First-principles data

Calculations on ordered Sn<sub>0.25</sub>Si<sub>0.25</sub>Ge<sub>0.5</sub> (R3m, #160) with PBEsol yield a density of states within about 0.2 eV of the Fermi level of 0.057 states/eV per atom.
With HSE03, we obtain for Nb6AlGa (Pm-3) a volume of 17 Å³/atom.